Formula, Space group, System, Functional, Remark, Result, experiment
MgMn2GeO6, "R3, rhombohedral", -, PBEsol, -, largest on-site spin moment 4.103 Bohr magnetons, -
Zr5In2Cd, "I4/mmm, tetragonal", -, PBEsol, -, volume 21 Å3/atom, -
CoMoSe4, P2/c, -, PBEsol, -, lowest optical phonon frequency at Γ (imaginary shown as negative) 96.81 1/cm, -
ordered GaTe0.5S0.5, "R3m, rhombohedral", -3% axial strain in the [1-100] direction, rev-vdW-DF2, -, calculated E_gap 0.4 eV, -
Hg2Ge2PAs3, "P1, triclinic", "C2 ordering, 50% unlike pairs", r2SCAN, -, lattice parameter a 5.906 Å; cell length b 5.935 Å; unit-cell edge length c 6.984 Å; mass per unit volume 6.758 g/cm³; mean NN distance 2.438 Å, -
Sr4Au3Sn, "Pmm2, orthorhombic", -, HSE06, -, calculated E_gap 0.0 eV, -
rhombohedral Sb, R-3m, +3% shear strain between [11-20] and [0001], optB88-vdW, -, calculated E_gap 0.0 eV, unstrained Sb (amorphous): band gap 0.1 eV
ReNi7, "Fm-3m, cubic", -, PBEsol, -, volume 11 Å3/atom, -
ScInO3, P2/m, on the lattice of GaInO3, GAM, doubtful, harmonic average of the effective mass of holes over crystal directions 1.998 m₀, -
CaZnOS (calcium zinc oxysulfide), "P63mc, hexagonal", -, PBEsol, -, K_0 78 GPa, -
NbCo2Al, "P4/mmm, tetragonal", -, PET-OMat-S (machine-learned potential), -, lowest optical phonon frequency at Γ (imaginary shown as negative) 160.9 1/cm, -
LiTlTiF6, P312, +3% biaxial strain in the (0001) plane, rSCAN, -, calculated minimum direct energy gap 4.066 eV, -
Hf3Ir2PdGaAl2, Amm2, -, r2SCAN, -, optical reflectivity at a wavelength of 589 nm 53.52 %; extinction coefficient k at 589 nm 3.122; optical constant n at 193 nm 1.626; extinction coefficient k at 193 nm 2.534, -
MgBe2S3, Cc, -, PBEsol, -, calculated E_gap 2.9 eV, -
ordered Cu3Si0.5Ge0.5, "Pmm2, orthorhombic", -, r2SCAN, -, first-shell Si bond distance (max.) 2.631 Å, -
SbNiCl6, R-3, at 3 GPa, LDA, -, electronic DOS in a window of about ±0.2 eV centered on the Fermi energy 0.398 states/eV per atom; spin polarization near the Fermi level 72.61 %; largest on-site spin moment 0.664 Bohr magnetons, -
Al2TaC2, "Immm, orthorhombic", under an applied pressure of 4.5 GPa, PBEsol, -, volume 11 Å3/atom, -
WPd3, "Pm-3n, cubic", at the lattice parameters of WNi3, HSE06, -, calculated E_gap 0.0 eV, -
La3CuPbS7, "P63, hexagonal", -, PET-OMat-S (machine-learned potential), -, volume 24 Å3/atom, -
rock-salt ScN, Fm-3m, -0.75% biaxial strain in the (110) plane, HSE12, -, calculated minimum direct energy gap 2.295 eV; E_strain 2.210 meV per atom; average in-plane stress (σ_xx + σ_yy)/2 (tensile > 0) -3.985 GPa, "unstrained ScN (rock-salt, Fm-3m): smallest direct gap 2.1 eV"
Co2Pt4AuCu, P4mm, -, r2SCAN, -, magnetization M 0.7 μB per atom, -
NaCaCoH6, "F-43m, cubic", -, MACE-MPA-0 (machine-learned potential), without LO-TO splitting, highest optical phonon frequency at Γ 1843 1/cm, -
HfZrGeO6, "I4mm, tetragonal", -, MS-B86bl, doubtful: the gap is so narrow that the bands may be crossed or inverted, calculated minimum direct energy gap 0.661 eV, -
Pb4ZnS5, "R-3m, rhombohedral", -, HSE06, -, volume 24 Å3/atom, -
CaIn2Te4, I422, -, HSEsol, -, calculated E_gap 1.4 eV, -
GeSi6C3, R3m, at 4.5 GPa, HSE06, -, electronic DOS in a window of about ±0.2 eV centered on the Fermi energy 0.212 states/eV per atom, -
Ti3Se4, "C2/m, monoclinic", under an applied pressure of 2 GPa, TM, -, electronic DOS in a window of about ±0.2 eV centered on the Fermi energy 0.714 states/eV per atom; spin polarization near the Fermi level 13.07 %, -
La2SnO2, I4/mmm, -, r2SCAN, -, volume 24 Å3/atom, -
AlB2-type zirconium diboride, -, +2% axial strain in the [0001] direction, r2SCAN, -, lattice parameter a 3.155 Å; unit-cell edge length c 3.623 Å; mass per unit volume 5.998 g/cm³; mean NN distance 2.071 Å; minimum first-shell distance around Zr 2.569 Å; first-shell Zr bond distance (max.) 2.569 Å, "unstrained ZrB2 (AlB2 type, P6/mmm): a = 3.15, c = 3.53 Å; unstrained ZrB2 (P6/mmm): density 6.085 g/cm³"
V8O15, P-1, "+2.25% uniaxial strain along [010], other dimensions held", SevenNet-l3i5 (machine-learned potential), -, E_strain 5.518 meV per atom; uniaxial stress σ (positive in tension) 4.758 GPa, -
BaMgAsH, "P4/nmm, tetragonal", -, PBEsol+D3, -, K_0 40 GPa, -
InMnVF6, P312, -3.6% uniaxial strain along [11-20], HSE06, -, largest on-site spin moment 4.643 Bohr magnetons, -